We ran DFT (r2SCAN) on GaCa2PN4(100) in I-4, no. 82 and found that its γ_surf is 1.6 J m-2.
When the (311) surface of MgZnAs4 in F222 is calculated with DFT (r2SCAN) (remark: may be polar), the γ_surf is 0.6 J m-2.
We ran DFT (r2SCAN) on Ti3O(10-11) in P6_3/mmc, no. 194 and found that its γ_surf is 2.1 J m-2.
We ran DFT (r2SCAN) on double perovskite NbLa2LiO6(10-1) and found that its γ_surf is 0.9 J m-2.
When zinc tin phosphide(21-30) in P31m, no. 157 is calculated with r2SCAN+rVV10 (remark: perhaps lowered by a distortion), the γ_surf is 0.8 J m-2.
We ran r2SCAN+rVV10 on C12As4N12F31I(001) in P1, no. 1 and found that its γ_surf is 0.1 J m-2.
We ran DFT (r2SCAN) on the (100) surface of YCoSi2 in Cmcm (no spin) and found that its γ_surf is 1.8 J m-2.
When the (001) surface of Ba3HfO5 in P4/mmm is calculated with DFT (r2SCAN), the γ_surf is 0.5 J m-2.
When GaFe3Ta2As(0001) in R3m, no. 160 (no spin) is calculated with DFT (r2SCAN) (remark: may be polar), the γ_surf is 1.8 J m-2.
We ran DFT (r2SCAN) on the (011) surface of Pt2GeSi in P21/m and found that its γ_surf is 1.0 J m-2.
We ran DFT (r2SCAN) on thenardite-type cadmium orthosilicate(010) and found that its γ_surf is 1.0 J m-2.
We ran DFT (r2SCAN) on AlCu(100) in P2_13, no. 198 and found that its γ_surf is 1.1 J m-2.
We ran r2SCAN+rVV10 on lithium aluminum disulfide(210) in P-4m2, no. 115 and found that its γ_surf is 0.8 J m-2.
We ran DFT (r2SCAN) on the (001) surface of Ti3W3Re3Pd in P4/mmm and found that its γ_surf is 3.0 J m-2.
We ran r2SCAN+U on Ni4CuO5(010) in C2/m, no. 12 and found that its γ_surf is 1.0 J m-2.
We ran DFT (r2SCAN) on MgCuLiSe2(01-12) in P3m1, no. 156 and found that its γ_surf is 0.4 J m-2.
When ZrCa2O4(110) in Pbam, no. 55 is calculated with DFT (r2SCAN), the γ_surf is 1.3 J m-2.
When BeCu2SiTe4(001) in I-42m, no. 121 is calculated with DFT (r2SCAN), the γ_surf is 0.5 J m-2.
When VNiKS4(001) in P4_2/mnm, no. 136 (no spin) is calculated with r2SCAN+U+rVV10, the γ_surf is 0.3 J m-2.
We ran DFT-PBEsol on W3TaB4(10-1) in Pm, no. 6 and found that its γ_surf is 3.3 J m-2.
We ran r2SCAN+U+rVV10 on VTaO5(10-1) in P2_1/c, no. 14 (remark: perhaps lowered by a distortion) and found that its γ_surf is 1.0 J m-2.
We ran DFT (r2SCAN) on In2AgTh5(001) in I4/mcm, no. 140 and found that its γ_surf is 1.0 J m-2.
We ran r2SCAN+rVV10 on the (011) surface of KPtGa2 in P21/c (remark: perhaps lowered by a distortion) and found that its γ_surf is 0.6 J m-2.
We ran r2SCAN+rVV10 on Zr3Hf3O10Se2(100) in Pc, no. 7 and found that its γ_surf is 0.3 J m-2.